DFT results

Crystal	System	Method	Remark	Result
(101) surface of α-cristobalite SiO2 with 4.9 Q³ silanols per nm²	reaction O-SiH(NMe2)(OH)* + H2O → O-SiH(OH)2* + HNMe2 (co-reactant's ligand exchange; following O-H* + SiH(NMe2)3 → O-SiH(NMe2)2* + HNMe2 and then O-SiH(NMe2)2* + H2O → O-SiH(NMe2)(OH)* + HNMe2; the grafted Si is bonded to one O of the surface), computational cell spanning 1.63 nm^2	HSE06-D3(BJ)//r2SCAN+rVV10 with a ωB97M-V cluster correction	r2SCAN+rVV10 missed its lab check on barriers; a higher saddle may lie on the way; the path ends above the lowest product, and the step's own rise may be far lower	overall barrier (largest rise from any state to a later one, desorption included) 0.85 eV
outward diffusion of O at the Sc-terminated ScSi(010) surface	axes c < a < b, the most weakly bound atom of an adsorbed layer of 10.3 O atoms/nm² (6 per cell), with the others left on the surface, from its most stable site 2.15 to 4.3 Å deep to that up to 2.15 Å deep	rev-vdW-DF2	not checked against measurements; a whole plane shifted sideways, so it may depend on the slab's size; the saddle leads to a state with a displaced host atom	overall barrier (without zero-point energy) 0.90 eV; zero-point correction to the barrier 0 eV; rate prefactor (300 °C) 4.5e+12 s⁻¹
LaF3(0001)	ligand transfer F* + Ga(CH3)3 → CH3* + GaF(CH3)2, which hands CH3 to a top La atom (originally bonded to 9 F), 1.33 nm² cell	RPBE//r2SCAN+rVV10	r2SCAN+rVV10 missed its lab check on barriers; a higher saddle may lie on the way; a lower path may exist; the ligand ends on another atom	overall barrier (largest rise from any state to a later one, desorption included) 1.86 eV
fluorinated wurtzite ZnO(10-10), with 11.9 F per nm²	ligand transfer F* + PCl3 → Cl* + PFCl2, which hands Cl to a top Zn atom (originally bonded to 4 F and 1 O), 1.34 nm² cell	r2SCAN+rVV10	this method missed its lab check on barriers; a higher saddle may lie on the way; the barrier may be largely the molecule's release from another site; the product has a lower form; the surface is metastable, as it has a lower form	overall barrier (largest rise from any state to a later one, desorption included) 0.75 eV
S penetration into C49-TiSi2 through its Si-terminated (021) surface	axes a < c < b, 1.2 S atoms/nm², from its most stable site up to 2.37 Å deep to that 2.37 to 4.73 Å deep	RPBE on rescaled rev-vdW-DF2 geometries	not checked against measurements; the real surface would probably be partly covered by its own adatoms; a host atom moved far off its site; metastable, as a structure with a displaced host atom lies over 1 eV lower	overall barrier (without zero-point energy) 2.76 eV
fluorinated bixbyite Y2O3(111) at 9.3 F/nm²	etch step *YF2 + *O + HF(g) + H2O(g) → *YF2-F + *O-H + H2O(g) (HF splitting its H-F bond over YF2 and O, with H2O as the proton's relay), initial Y coordination: O at 2.20, O at 2.22, O at 2.28, O at 2.33, F at 2.29, F at 2.38 Å, lateral cell area 1.94 nm²	HSE06-D3(BJ)//r2SCAN+rVV10	not checked against measurements; no saddle was found; the barrier from the intact adsorbed state is unknown; the surface has many forms, and lower ones may exist	overall barrier (largest rise from any state to a later one, desorption included) 0.58 eV
β-Si3N4(0001) with 6.0 × 10^14 cm⁻² NH2 and 6.0 × 10^14 cm⁻² NH	etch step (*N)2(*NH)SiF + HF(g) + H2O(g) → (*N)(*NH)SiF2 + *NH + H2O(g) (HF breaking the Si-N back bond (to *N), with H2O as the proton's relay), in-plane supercell area: 1.50 nm2	HSE06-D3(BJ)//r2SCAN+rVV10	r2SCAN+rVV10 missed its lab check on barriers; a barrierless path may exist; a better way to the gas may need less; a higher saddle may lie on the way; the saddle covers only a later part of the step	overall barrier (largest rise from any state to a later one, desorption included) 1.52 eV
diffusion of subsurface N toward the Ni/Si-terminated NiSi(010) surface	cell axes ordered b < a < c, 10.4 atoms/nm² of N (6 per cell), weakest-bound adatom, from the most stable site no deeper than 2.15 Å out to the most stable surface site, remaining adatoms on the surface	r2SCAN+rVV10 on rescaled rev-vdW-DF2 geometries	not checked against measurements; a host atom moved far off its site; metastable, as a structure with a displaced host atom lies lower; a lower route may have been missed; a lower minimum on the inner side makes the barrier from there higher; the saddle leads to a state with a displaced host atom	overall barrier (without zero-point energy) 0.91 eV
inward diffusion of B at the Ru(10-11) surface	1.5 B atoms/nm², from its most stable site on the surface to that up to 2.15 Å deep	r2SCAN+rVV10 on rescaled rev-vdW-DF2 geometries	not checked against measurements	overall barrier (without zero-point energy) 1.92 eV
hydroxylated Al2O3(0001) of the α phase, with 15.3 bridging OH groups per nm²	reaction OH* + H2O2 → OOH* + H2O (surface group's replacement), computational cell spanning 1.37 nm^2	r2SCAN+rVV10	not checked against measurements; a lower path may exist; the path ends above the lowest product, and the step's own rise may be far lower; the product isn't quite the equation's	overall barrier (largest rise from any state to a later one, desorption included) 3.16 eV
hydroxylated monoclinic ZrO2(-111), with 2.3 terminal OH, 2.3 bridging OH and 2.3 H2O per nm²	reaction O-H* + Zr(NMe2)4 → O-Zr(NMe2)3* + HNMe2 (first ligand exchange), 1.33 nm² cell	rev-vdW-DF2//r2SCAN+rVV10	r2SCAN+rVV10 missed its lab check on barriers; a barrierless path may exist; a lower path may exist; includes a rearrangement after desorption; other bonds change too	overall barrier (largest rise from any state to a later one, desorption included) 0.01 eV
near-surface O diffusion into the Si-terminated ZrSi2(021) slab	c shortest, b longest, most weakly held atom of an adsorbed O layer, 9.8 atoms per nm² (6 per cell), remainder left on the surface, surface minimum to subsurface minimum (≤ 2.58 Å), both lowest-energy sites	rev-vdW-DF2	not checked against measurements; magnetic, but relaxed without spin	overall barrier (without zero-point energy) 0.75 eV; zero-point correction to the barrier -0.02 eV; rate prefactor (300 °C) 8.9e+12 s⁻¹
Pd(111) with a terrace F density of 1.0 per nm²	etch step *Pd + *F → PdF(g) (the Pd is an adatom, and takes F from the terrace), in-plane supercell area: 1.05 nm2	RPBE//r2SCAN+rVV10	not checked against measurements; a higher saddle may lie on the way; its electronic state is in doubt; the open-shell product is less sure	overall barrier (largest rise from any state to a later one, desorption included) 1.77 eV
inward diffusion of F at the Mo/Si-terminated tetragonal MoSi2(110) surface	1.9 F atoms/nm², from its most stable site on the surface to that 2.15 to 4.3 Å deep	RPBE on rescaled rev-vdW-DF2 geometries	not checked against measurements; the saddle leads to a state with a displaced host atom	overall barrier (without zero-point energy) 5.78 eV
Ge(111), with one H on each top Ge atom	etch step (*Ge)Si(OH)3 + H(g) → *Ge• + SiH(OH)3(g) (H• breaking the last Si-Ge back bond, from the Si side), 1.25 nm² cell	HSE06-D3(BJ)//r2SCAN+rVV10	this method missed its lab check on barriers; no saddle was found; semilocal DFT tends to lower or remove radicals' barriers	overall barrier (largest rise from any state to a later one, desorption included) 0.34 eV
InN(0001)-(2×2) with N_ad atoms on an otherwise H-covered surface	reaction SiH3* + H* → SiH4(g) (recombinative desorption) at an adatom and the nearest rest atom (N-SiH3 and In-H), 1.30 nm² simulation cell	RPBE//r2SCAN+rVV10	r2SCAN+rVV10 missed its lab check on barriers; a structure isn't fully relaxed; the reference surface relaxed to a lower form	overall barrier (largest rise from any state to a later one, desorption included) 2.47 eV